Simulation summary

Ni4CuSn5 in No. 83 was studied in vdW-DF, where its computed E_gap equals 0.00 eV.
Within PBE, a sheet of WMo3S8 is found to have an electron effective mass of 0.41 m0.
Zn3MnO4 in No. 221 was studied in PBEsol, where its maximum atom-resolved spin moment equals 4.271 Bohr magnetons.
Within PBE, PtNiGeSi in No. 31 (uniaxial strain ∥ [010]: +2%) is found to have an average DOS within approximately ±0.2 eV of the Fermi level of 0.314 states/eV per atom, an E(ε) − E(0) of 1.691 meV per atom and a σ (uniaxial, tension positive) of 2.094 GPa.
NbNiSi in No. 216 was studied in PET-OMat-S (machine-learned potential), where its compression modulus equals 181 GPa.
Fe2Co3Ni in No. 156 was studied in EAM (force field), where its mean atomic volume equals 11.3 Å^3/atom.
Within PBE, Ni in Fm-3m (spins alternating (001) planes) (remark: doubtful) is found to have an average DOS within approximately ±0.4 eV of the Fermi level of 2.058 states/eV per atom.
MnFe2Ni3 in Pmmm was studied in MEAM (force field), where its mean atomic volume equals 11.6 Å^3/atom.